Computed values

| Formula | Space group | Case | Method | Average nearest-neighbour interatomic distance [Å] | Separation of the film's two opposite outermost atomic planes [Å] | Minimum atomic pair distance r_min [Å] |
|---|---|---|---|---|---|---|
| gamma-MoC | P-6m2 | (11-20) surface, 8.7 Å film | DFT-PBEsol | 2.113 | 7.047 | 2.019 |